{"compound": "4H-carborundum", "system": "interstitial Mo", "method": "DFT-r2SCAN", "remark": "this charge state isn't settled", "Mo–C nearest-neighbour bond length for charge +3 [angstrom]": 1.99, "Mo–C nearest-neighbour bond length for charge +2 [angstrom]": 2.10}
{"compound": "diamond (carbon)", "system": "Mo on a lattice site", "method": "DD-RSH-CAM", "Mo–C nearest-neighbour bond length for charge +2 [angstrom]": 1.80, "distance of the Mo atom from the lattice site, charge +2 [angstrom]": 0.55, "Mo–C nearest-neighbour bond length for charge +1 [angstrom]": 1.83, "distance of the Mo atom from the lattice site, charge +1 [angstrom]": 0.13, "Mo–C nearest-neighbour bond length for charge 0 [angstrom]": 1.84, "distance of the Mo atom from the lattice site, charge 0 [angstrom]": 0.04}